DFT results

Formula; System; Functional; Remark; Result
a shorted capacitor of polar (Pca21) Hf0.5Zr0.5O2 (001) between W(110) electrodes; 8 cation planes thick, ordered alloy, bcc W strained to fit the film, abrupt single-domain model, polarization counted from cubic fluorite, with Al in place of all the outermost cations and 1/2 O removed for each outermost cation at its top interface, polarized away from the top interface; r²SCAN+rVV10; not checked against measurements; out-of-plane electric field in the film (negative if it opposes the polarization) -2.4 MV/cm
a shorted capacitor of wurtzite Al0.67Sc0.33N (0001) between Ir-ended IrAl(001) electrodes; 8 cation planes thick, ordered alloy with zigzag chains of the rarer cation, CsCl-type IrAl strained to fit the film, abrupt single-domain model; LDA on r²SCAN+rVV10 geometries; "not checked against measurements; the electrode is strained by up to 5.7%"; out-of-plane electric field in the film (negative if it opposes the polarization) -2.3 MV/cm
short-circuited NbN(111)/GaN(0001)/NbN(111) capacitor with a wurtzite film and N-terminated electrodes; single-domain film of 8 cation layers, sharp interfaces, rocksalt NbN electrodes strained to the film lattice; r²SCAN+rVV10; not checked against measurements; out-of-plane electric field in the film (negative if it opposes the polarization) -2.4 MV/cm
short-circuited Al(111)/wurtzite Al0.67Sc0.33N(0001)/Al(111) capacitor; 8 cation planes thick, ordered alloy with zigzag chains of the rarer cation, fcc Al strained to fit the film, abrupt single-domain model, with 1 N added for each outermost cation at its top interface, polarized toward the top interface; LDA on r²SCAN+rVV10 geometries; "not checked against measurements; an electrode reconstructed; a band edge is near the Fermi level in r2SCAN+rVV10, so carriers may spill into the film"; out-of-plane electric field in the film (negative if it opposes the polarization) -3.6 MV/cm
ZrO2(001) thin-film capacitor (monoclinic P21/c phase, Ru(0001) electrodes, short-circuited); 8 cation planes thick, clamped to the polar phase's lattice, twofold axis a along the polar phase's long axis, hcp Ru strained to fit the film, abrupt single-domain model; LDA on r²SCAN+rVV10 geometries; "not checked against measurements; the electrode is strained by up to 5.5%"; out-of-plane electric field in the film (magnitude) 0.0 MV/cm
metal–ferroelectric–metal stack (P4mm KNbO3 (001) film, TiC (001) electrodes, short-circuited); 17 cation planes thick, ending in NbO2, rock-salt TiC strained to fit the film, abrupt single-domain model; PBEsol on r²SCAN+rVV10 geometries; "not checked against measurements; the electrode is strained by up to 8.1%; sensitive to the k-mesh; carriers spilled into the film in r2SCAN+rVV10, so barriers and fields reflect a pinned band edge, not the interface"; out-of-plane electric field in the film (negative if it opposes the polarization) -0.9 MV/cm
short-circuited Pt(111)/wurtzite Al0.67Sc0.33N(0001)/Pt(111) capacitor; t_FE = 16 cation layers, ordered alloy (minority-cation zigzag chains), Pt (fcc) strained to the FE, abrupt interfaces, single domain; r²SCAN+rVV10; not checked against measurements; out-of-plane electric field in the film (negative if it opposes the polarization) 0.9 MV/cm
polar Pca2_1 HfO2(111) slab between the N faces of two MoN(0001) electrodes shorted together; 6 cation layers thick, NiAs-type MoN strained to match the film, abrupt interfaces, single domain, polarization referenced to cubic fluorite; RPBE on r²SCAN+rVV10 geometries; "not checked against measurements; the electrode is strained by up to 5.9%; an electrode reconstructed"; out-of-plane electric field in the film (negative if it opposes the polarization) -1.3 MV/cm
metal–ferroelectric–metal stack (P4mm BaTiO3 (001) film, VN (001) electrodes, short-circuited); 17 cation planes thick, ending in TiO2, rock-salt VN strained to fit the film, abrupt single-domain model; r²SCAN+rVV10; "not checked against measurements; carriers spilled into the film in r2SCAN+rVV10, so barriers and fields reflect a pinned band edge, not the interface"; out-of-plane electric field in the film (negative if it opposes the polarization) -0.3 MV/cm
(0001)-oriented wurtzite-type GaN between W-terminated WN(0001) electrodes at zero bias; 8 cation planes thick, NiAs-type WN strained to fit the film, single domain; RPBE on r²SCAN+rVV10 geometries; "not checked against measurements; an interface reacted; carriers spilled into the film in r2SCAN+rVV10, so barriers and fields reflect a pinned band edge, not the interface"; out-of-plane electric field in the film (negative if it opposes the polarization) 3.1 MV/cm
polar Pca2_1 Hf0.5Zr0.5O2(001) slab between the Ti faces of two TiN(111) electrodes shorted together; 8 cation planes thick, ordered alloy, rock-salt TiN strained to fit the film, abrupt single-domain model, polarization counted from cubic fluorite, with 1 O added for each outermost cation at its top interface, polarized away from the top interface; RPBE on r²SCAN+rVV10 geometries; "not checked against measurements; the film became distorted at an interface"; out-of-plane electric field in the film (negative if it opposes the polarization) -5.3 MV/cm
(0001)-oriented WZ Al0.67Sc0.33N between two shorted SrRuO3(001) electrodes terminated by RuO2 planes; 8 cation planes thick, ordered alloy with zigzag chains of the rarer cation, cubic perovskite SrRuO3 strained to fit the film, single domain; TASK on r²SCAN+rVV10 geometries; "not checked against measurements; the electrode is strained by up to 6.2%; an electrode reconstructed; an interface reacted; a band edge is near the Fermi level in r2SCAN+rVV10, so carriers may spill into the film"; out-of-plane electric field in the film (negative if it opposes the polarization) -8.6 MV/cm
short-circuited Cu(111)/wurtzite GaN(0001)/Cu(111) capacitor; t_FE = 8 cation layers, Cu (FCC) strained to match the FE, single domain, abrupt metal/FE interfaces; RPBE on r²SCAN+rVV10 geometries; not checked against measurements; out-of-plane electric field in the film (negative if it opposes the polarization) 0.5 MV/cm
RhAl(110)/FE-Hf0.5Zr0.5O2(001) (Pca2_1)/RhAl(110) junction at zero bias (short circuit); film thickness 8 cation planes, chemically ordered alloy, CsCl-structured RhAl strained in-plane to match the film, atomically sharp interfaces, single-domain state, P measured from cubic fluorite; LDA on r²SCAN+rVV10 geometries; not checked against measurements; out-of-plane electric field in the film (negative if it opposes the polarization) 2.1 MV/cm
Ir(001)/P4mm-BaTiO3(001)/Ir(001) junction in short circuit; 16 cation planes thick, ending in TiO2 below and BaO above, fcc Ir strained to fit the film, abrupt single-domain model, polarized away from the top interface; r²SCAN+rVV10; "not checked against measurements; carriers spilled into the film in r2SCAN+rVV10, so barriers and fields reflect a pinned band edge, not the interface"; out-of-plane electric field in the film (negative if it opposes the polarization) -0.5 MV/cm
a shorted capacitor of polar (Pca21) Hf0.5Zr0.5O2 (111) between Rh(111) electrodes; 6 cation planes thick, ordered alloy, fcc Rh strained to fit the film, abrupt single-domain model, polarization counted from cubic fluorite; TASK on r²SCAN+rVV10 geometries; not checked against measurements; out-of-plane electric field in the film (negative if it opposes the polarization) 0.7 MV/cm
a shorted capacitor of polar (Pca21) HfO2 (001) between Ag(111) electrodes; 8 cation planes thick, fcc Ag strained to fit the film, abrupt single-domain model, polarization counted from cubic fluorite; r²SCAN+rVV10; not checked against measurements; out-of-plane electric field in the film (negative if it opposes the polarization) -2.0 MV/cm
a shorted capacitor of wurtzite GaN (0001) between Ti-ended TiB2(0001) electrodes; 8 cation planes thick, AlB2-type TiB2 strained to fit the film, abrupt single-domain model; PBEsol on r²SCAN+rVV10 geometries; "not checked against measurements; the electrode is strained by up to 5.2%; carriers spilled into the film in r2SCAN+rVV10, so barriers and fields reflect a pinned band edge, not the interface"; out-of-plane electric field in the film (negative if it opposes the polarization) 4.7 MV/cm
a shorted capacitor of wurtzite Al0.67Sc0.33N (0001) on Pt(111) and under Ti-ended TiN(111); 8 cation planes thick, ordered alloy with zigzag chains of the rarer cation, fcc Pt and rock-salt TiN strained to fit the film, abrupt single-domain model, polarized toward the top interface; r²SCAN+rVV10; "not checked against measurements; the top electrode is strained by up to 5.6%"; out-of-plane electric field in the film (negative if it opposes the polarization) -0.8 MV/cm
short-circuited Ru(0001)/wurtzite AlN(0001)/Ru(0001) capacitor; 8 cation planes thick, hcp Ru strained to fit the film, abrupt single-domain model; self-consistent HSE06 on r²SCAN+rVV10 geometries; "not checked against measurements; sensitive to the k-mesh; a hybrid is unreliable in the metal"; out-of-plane electric field in the film (negative if it opposes the polarization) 0.2 MV/cm
(111)-oriented polar orthorhombic Hf0.5Zr0.5O2 (space group Pca2_1) between short-circuited (0001)-oriented ruthenium electrodes; thickness: 6 cation planes, alloy: ordered, electrodes: hcp Ru strained to the film, model: abrupt single-domain, P reference: cubic fluorite, top interface: +1/4 O per outermost cation, P direction: bottom to top; PBEsol on r²SCAN+rVV10 geometries; not checked against measurements; out-of-plane electric field in the film (negative if it opposes the polarization) 0.9 MV/cm
short-circuited SrRuO3/BaTiO3/SrRuO3 (001) capacitor with a tetragonal P4mm film and RuO2-terminated electrodes; 17 cation planes thick, ending in BaO, cubic perovskite SrRuO3 strained to fit the film, abrupt single-domain model, with Ca in place of all the outermost cations at its top interface, polarized away from the top interface; TASK on r²SCAN+rVV10 geometries; "not checked against measurements; sensitive to spin; a band edge is near the Fermi level in r2SCAN+rVV10, so carriers may spill into the film"; out-of-plane electric field in the film (negative if it opposes the polarization) -2.7 MV/cm
short-circuited TiN(111)/Ga0.67Sc0.33N(0001)/TiN(111) capacitor with a wurtzite film and N-terminated electrodes; ferroelectric: 8 cation layers, single domain, ordering: zigzag minority-cation chains, electrodes: rock-salt TiN strained to the ferroelectric, interfaces: abrupt; LDA on r²SCAN+rVV10 geometries; not checked against measurements; out-of-plane electric field in the film (negative if it opposes the polarization) -3.0 MV/cm
(001)-oriented polar orthorhombic Hf0.5Zr0.5O2 (space group Pca2_1) between short-circuited (110)-oriented molybdenum electrodes; 8 cation planes thick, ordered alloy, bcc Mo strained to fit the film, abrupt single-domain model, polarization counted from cubic fluorite, with Ti in place of all the outermost cations at its top interface, polarized toward the top interface; PBEsol on r²SCAN+rVV10 geometries; not checked against measurements; out-of-plane electric field in the film (negative if it opposes the polarization) 1.1 MV/cm